Simulation summary

- Ge2Si(001) surface in C2, H-terminated 12.1 Å slab: DFT-PBEsol surface energy relative to the bulk and H2 molecules 0.353 J/m²
- ordered Ga0.5Al1.5BP3 in C2, point defect Si_P (next to 2 Al and 2 B), substitution level 1/18: DFT-r2SCAN net spin moment of the cell 1 μB, largest spin moment on one atom 0.158 μB
- W3TaS5Se3 in P3m1: SOGGA density of states within about 0.4 eV of the Fermi level 0.193 states/eV per atom
- γ-MoNa2O4: RS-DDH computed widest gap near the Fermi level 7.748 eV, computed gap between filled and empty levels 7.748 eV [lab value: MoNa2O4 (Fd-3m): optical gap 4.57 eV (absorption edge from [F(R)hv]^2 plot, UV-Vis diffuse reflectance)]
- Sr4Ba3 in I4/mmm: DFT-HSE06 (remark: doubtful: it includes the strain energy of another functional's geometry) energy of formation 0.0 eV per atom
- ordered In0.625Ga0.375Se0.625S0.375 in P3m1: PET-OMat-S+D3(BJ) (machine-learned potential) elastic constant C44 8.12 GPa, Poisson's ratio (Hill average) 0.273
- VTa2O6 in P4_2/mnm: SCAN0 (remark: not the ground state) computed widest gap near the Fermi level 2.332 eV, computed gap between filled and empty levels 2.332 eV, largest spin moment on one atom 2.593 μB
- PbTe3 in P4/nmm, point defect P_Te (next to 6 Te), substitution level 1/24: DFT-HSE06 (remark: doubtful: it includes the strain energy of another functional's geometry) substitution energy 0.7 eV
- ordered MoSe1.5Te0.5, point defect S_Se (site 2 of 3) in a sheet, substitution level 1/18: HSEsol (remark: doubtful) electron affinity 4.1 eV
- Co2Cu2Al in R-3m: PBEsol+DMFT largest lasting moment of a d shell in the paramagnet 0.375 μB, largest instantaneous moment of a d shell 1.457 μB
- HfTaW2Si2 in Fmm2, (110) surface, 4.4 Å film: HISS density of states within about 0.2 eV of the Fermi level 0.450 states/eV per atom
- ordered In0.875Al0.125Sb in Amm2, point defect V_Sb^{0} (site 4 of 4), 32-atom cell, μi = μi(pure element): r2SCAN+rVV10 defect formation energy 2.9 eV
- BiLa3O in R-3m, point defect H_O, substitution level 1/9: DFT (LDA) density of states within about 0.4 eV of the Fermi level 0.975 states/eV per atom
- BiGaIr2Nb2 in I-42d: MS0 (remark: doubtful: it includes the strain energy of another functional's geometry) energy of formation -0.5 eV per atom
- AlRu2Sc3(110) surface in P4/mmm, 4.6 Å thick: SOGGA (remark: doubtful) density of states within about 0.2 eV of the Fermi level 0.648 states/eV per atom
- D019 WIr3 in P63/mmc, Co substituting for Ir, 1 in 18: SOGGA (remark: doubtful: it includes the strain energy of another functional's geometry) substitution energy 0.4 eV